Computed values

compound	case	functional	vacuum work function [eV]
Ti2TaBi	(110) film, about 12 Å thick, with P for the outermost Bi	HSE12s	4.02